First-principles data

r²SCAN run on Ir2Rh4Al3Ga3 (Pmmm) (remark: doubtful: the average over energy may be far from the value at the Fermi level itself, and can even change the other way) finished: density of states within about 0.4 eV of the Fermi level = 0.344 states/eV per atom